DFT results

Within DFT-r2SCAN, tetragonal Co2 Cr1 Fe1 in P4/mmm is found to have an imaginary part of the dielectric constant due to interband transitions at 3 eV of 19 and an imaginary part of the dielectric constant due to interband transitions at 5 eV of 6.6.